Calculated properties

Compound; Symmetry; System; Theory; Number of unpaired electrons (q = -1); Number of unpaired electrons (q = -2)
BaMg3TiN4; Cm; Ba vacancy; r2SCAN with HSE06 band edges; 1; 0.00